LDA predicts that the neutral nitrogen vacancy (next to 6 Sc) in Sc2AlN3 [#12] (36-atom simulation cell) has a computed largest energy gap near the Fermi level of 0.246 eV and a computed ε(lowest unoccupied) − ε(highest occupied) of 0.000 eV.
PBE+D3(BJ) gives a neutral zinc antisite on the selenium site (site 2 of 5) in Cd5ZnSSe5 [#156] (36-atom simulation cell) a computed largest energy gap near the Fermi level of 0.518 eV and a computed ε(lowest unoccupied) − ε(highest occupied) of 0.000 eV.
PBEsol gives an aluminum dopant on a silicon site in GeSiO4 [#65] (1/4 substitution) a computed largest energy gap near the Fermi level of 2.962 eV and a computed ε(lowest unoccupied) − ε(highest occupied) of 0.000 eV.
As measured, undoped HfO2 (phase not stated) has a band gap of 6.0 eV. HSE06@PBE gives a nitrogen dopant on an oxygen site in rutile HfO2 (x_N = 6.25%) a computed largest energy gap near the Fermi level of 2.720 eV, a computed ε(lowest unoccupied) − ε(highest occupied) of 2.376 eV, a net μ_spin per cell of 1 μ_B and a largest local magnetic moment (spin contribution) of 0.259 μ_B.